First-principles data

| crystal | space group | system | functional | remark | result |
|---|---|---|---|---|---|
| a-InGaZnO (In:Ga:Zn = 5:1:6) | - | O atom (bonded to 4 Zn; 2.86 Å from the defect) at interstitial H (charge -1; as H on metal; nearest metals Zn at 1.6 Å, In at 2.6 Å, Zn at 2.7 Å, Ga at 3.1 Å and Zn at 3.1 Å) | LAK on r2SCAN geometries | such values missed their lab check; a learned potential made the glass; usually not the lowest form at this charge; includes a lasting rearrangement of the glass | quadrupole coupling C_Q of ¹⁷O 2.87 MHz |
| bare InP(111)A(2×2) slab | - | reaction AsH2C(CH3)3(g) → AsHC(CH3)3* + H* (dissociative adsorption; AsHC(CH3)3 goes to the In atom and H to the P atom) at two bonded surface atoms (bare In and bare P), 1.80 nm² supercell | transition-state theory on HSE06-D3(BJ)//r2SCAN+rVV10 | r2SCAN+rVV10 missed its lab check on barriers | log10 of the rate constant of crossing the barrier in s⁻¹ (from the adsorbed state, 400 °C) 6.1; log10 of the rate constant of crossing the barrier in s⁻¹ (from the adsorbed state, 550 °C) 7.3; log10 of the rate constant of crossing the barrier in s⁻¹ (from the adsorbed state, 700 °C) 8.1 |
| aluminium arsenide (AlAs) | F-43m, No. 216 | recoiling As atom, PKA bonded to 4 Al, 144-atom supercell, T = 0 K, recoil about 3° off [100] and 52° from the direction to a bonded neighbor, impact parameter 1.9 Å with the Al atom 4.3 Å ahead | r2SCAN molecular dynamics | not checked against measurements; from the kinematics of one head-on collision with a free atom | minimum Xe ion energy to give the threshold recoil (for any lasting damage) 13.5 eV; minimum electron energy to give the threshold recoil (for any lasting damage) 324 keV |
| 3C-carborundum | F-43m, No. 216 | vanadium-on-silicon substitution, 3C polytype, charge 0, spin 1/2, about D2d symmetry, nucleus: Si with 4 C at 1.88 to 1.89 Å, 3.09 Å from the atom with the most spin, mean of 4 alike | r2SCAN on HSE06 geometries | the isotropic part lacks core polarization | isotropic ²⁹Si hyperfine coupling a -0.45 MHz; axial ²⁹Si hyperfine coupling b (A∥ = a + 2b) -0.39 MHz |